| formula | symmetry | system | functional | remark | result |
|---|---|---|---|---|---|
| Rb2LiNF6 | Fm-3m, no. 225 | - | PET-MAD-S 1.6 (machine-learned potential) | without LO-TO splitting | highest-frequency Γ mode without LO–TO splitting 483 cm-1 |
| UNi5 | F-43m | +4.5% biaxial strain in the (111) plane, other dimensions held | LDA+SOC | - | calculated bandgap 0.00 eV |